DFT results

Task: estimate the r²SCAN result for TiMoS3 [P2_1/m, No. 11].
Answer: volume 17 Å³ per atom

Task: estimate the strained cells' levels (r²SCAN, without spin-orbit coupling) result for Ca3SbN [Pm-3m].
Answer: holes' deformation potential 2.3 eV

Task: estimate the r²SCAN result for Ti3MoNi [Cmcm, No. 63].
Answer: shear modulus 72 GPa and Young's modulus 187 GPa

Task: estimate the HSE result for AgIn5S8 [F-43m, No. 216].
Answer: theoretical band gap 1.0 eV
Measurements on AgIn5S8 (cubic spinel, Fd-3m) find a band gap of 1.8 eV (300 K, direct).

Task: estimate the r²SCAN, for the best-conducting or the mean polarisation result for TaSb2 [C2/m, No. 12] (remark: above a zero of ε1 at 0.21 eV that is too damped to count).
Answer: energy of the lowest plasmon for the best-conducting or the mean polarisation 18.20 eV

Task: estimate the HSE result for InAsTe3 [P2_1/m, No. 11].
Answer: theoretical least direct gap 0.43 eV, theoretical band gap with spin-orbit coupling 0.12 eV, density 6.11 g/cm³ and energy above competing phases 51 meV/atom

Q: What does r²SCAN give for Sc4CoRu3 [I4/mmm, No. 139]?
A: The energy of formation is -0.5 eV per atom.

Task: estimate the Boltzmann equation in r²SCAN result for RbSc(SeO3)2 [P6_3mc, No. 186].
Answer: mean width of the phonons, as a share of their frequency, at 300 K by the Boltzmann equation in r2SCAN 12.52 %

Task: estimate the r²SCAN+rVV10 result for orthorhombic Ca2Si.
Answer: shear modulus 25 GPa and Young's modulus 61 GPa

Q: What does r²SCAN give for ScHf4N4 [I4/m, No. 87]?
A: The volume is 13 Å³ per atom.

Q: What does r²SCAN give for Li4OsH6 [R-3c]?
A: The lattice thermal conductivity along a at 300 K by the Boltzmann equation in r2SCAN is 3.69 W/(m K), the lattice thermal conductivity along b at 300 K by the Boltzmann equation in r2SCAN is 3.69 W/(m K), the lattice thermal conductivity along c at 300 K by the Boltzmann equation in r2SCAN is 5.32 W/(m K), the free path beyond which half of the heat is carried at 300 K by the Boltzmann equation in r2SCAN is 18.1 nm, the mean lattice thermal conductivity with one isotope of each element at 300 K by the Boltzmann equation in r2SCAN is 4.29 W/(m K) and the share of the heat-carrying phonons' scattering that is by four-phonon collisions at 300 K by the Boltzmann equation in r2SCAN is 12.9 %.

Q: What does derived from AMSET without the carriers' screening of phonons (r²SCAN's bands fitted to HSE06's, with spin-orbit coupling), and from the phonons' Boltzmann equation (r²SCAN) give for Cu2BeSnTe4 [I-4, No. 82]?
A: The peak figure of merit with holes at 600 K for the lattice scaled from 300 K is 0.442.

Q: What does G₀W₀@r²SCAN (with r²SCAN's spin-orbit coupling added) give for RhSbAs [P21/c]?
A: The theoretical least direct gap by G0W0 with spin-orbit coupling is 0.82 eV and the theoretical excess of the least direct gap over the band gap by G0W0 with spin-orbit coupling is 0.08 eV.

Task: estimate the r²SCAN result for the (011) surface plane of LiSbO3 [Pnna, No. 52].
Answer: surface energy 1.1 J/m²

Task: estimate the HSE result for RbCaBrCl2 [P4mm].
Answer: theoretical least direct gap 6.19 eV and theoretical band gap with spin-orbit coupling 5.84 eV

Q: What does Boltzmann equation in r²SCAN give for ordered HgSe0.75S0.25 [Pmn2_1, No. 31]?
A: The mean width of the phonons, as a share of their frequency, in r2SCAN at 300 K is 14.3 %.

Q: What does strained cells' levels (r²SCAN, without spin-orbit coupling) give for Lu2UO6 [Immm, No. 71]?
A: The electrons' deformation potential is 1.7 eV.

Task: estimate the r²SCAN result for Li2CrO4 [Pmn2_1, No. 31].
Answer: net moment 0.0 μB per atom

Task: estimate the r²SCAN result for the (101) surface plane of CuGe2As3 [Cc, No. 9].
Answer: surface energy 0.7 J/m²

Q: What does r²SCAN give for CaHfPt2 [P4/mmm, No. 123]?
A: The energy of formation is -1.1 eV per atom.

Task: estimate the DD-r²SCANH with spin-orbit coupling result for rhombohedral CdSnO3.
Answer: excess of the least direct gap over the band gap by DD-r2SCANH 0.07 eV

Q: What does r²SCAN+rVV10 give for the (150) surface plane of LiHgI3 [Cmc2_1, No. 36] (remark: perhaps lowered by a distortion)?
A: The surface energy is 0.2 J/m².

Task: estimate the HSE result for Sc3AsTe3 [I4132].
Answer: density 5.25 g/cm³ and energy above competing phases 23 meV/atom

Task: estimate the r²SCAN result for Ba3(BO3)P [P6_3/mmc, No. 194].
Answer: energy of formation -2.5 eV per atom